First-principles data

hexagonal SiO2 (No. 180), uniaxially strained by +3% along [0001], zero transverse strain | r2SCAN | ⟨dNN⟩: 1.621 angstrom | shortest bond length from Si to its first coordination sphere: 1.621 angstrom | largest Si–ligand distance in the first coordination shell: 1.621 angstrom
V2W3C2N3 (Pm), +3% biaxial strain in the (001) plane, other dimensions held | LDA | ⟨dNN⟩: 2.157 angstrom | shortest bond length from W to its first coordination sphere: 2.170 angstrom | largest W–ligand distance in the first coordination shell: 2.203 angstrom
MnCoAgSn (F-43m), +1.6% uniaxial strain along [111], other dimensions held | LDA | ⟨dNN⟩: 2.659 angstrom | shortest bond length from Mn to its first coordination sphere: 2.646 angstrom | largest Mn–ligand distance in the first coordination shell: 2.762 angstrom
monoclinic TaVO5 (tantalum vanadium oxide) (No. 11), +4.5% [100]/[010] shear strain | PBEsol | ⟨dNN⟩: 1.794 angstrom | shortest bond length from Ta to its first coordination sphere: 1.885 angstrom | largest Ta–ligand distance in the first coordination shell: 2.222 angstrom
tetragonal ZnPb2SSe2 (No. 119), constrained to the Cd2ZnSSe2 lattice | PBE | ⟨dNN⟩: 2.502 angstrom | average nearest-neighbor distance at the 4-coordinate Pb site: 2.709 angstrom
monoclinic ordered Ge1.5Sn1.5N4 (No. 6), uniaxially strained by +2% along [001], zero transverse strain | PBE | ⟨dNN⟩: 1.924 angstrom | shortest bond length from N to its first coordination sphere: 1.868 angstrom | largest N–ligand distance in the first coordination shell: 2.117 angstrom
monoclinic CdNSe3 (No. 12), constrained to the ZnNSe3 lattice | PBE+D3(BJ) | ⟨dNN⟩: 2.047 angstrom | average nearest-neighbor distance at the 6-coordinate Cd site: 2.758 angstrom
tetragonal ordered BaSe0.5S0.5 (No. 123), under biaxial strain of +3.6% in the (001) plane, other dimensions fixed | PBEsol | ⟨dNN⟩: 3.231 angstrom | shortest bond length from S to its first coordination sphere: 3.231 angstrom | largest S–ligand distance in the first coordination shell: 3.347 angstrom
Sc2InAlN4 (C2/m), +2.25% shear strain between [010] and [100] | PBE | ⟨dNN⟩: 2.161 angstrom | shortest bond length from N to its first coordination sphere: 2.127 angstrom | largest N–ligand distance in the first coordination shell: 2.328 angstrom
orthorhombic MoSb2 (molybdenum antimonide) (No. 58), constrained to the CrSb2 lattice | PBEsol | ⟨dNN⟩: 2.644 angstrom | average nearest-neighbor distance at the 6-coordinate Mo site: 2.651 angstrom
orthorhombic BiCuTeSe (No. 26), under biaxial strain of +3% in the (100) plane, other dimensions fixed | PBE | ⟨dNN⟩: 2.564 angstrom | shortest bond length from Bi to its first coordination sphere: 2.720 angstrom | largest Bi–ligand distance in the first coordination shell: 3.325 angstrom
C, sheet, biaxial in-plane strain ε = +1.5% | PBEsol | ⟨dNN⟩: 1.442 angstrom | vertical height h between the lowest and highest atoms: 0.000 angstrom | shortest bond length from C to its first coordination sphere: 1.442 angstrom | largest C–ligand distance in the first coordination shell: 1.442 angstrom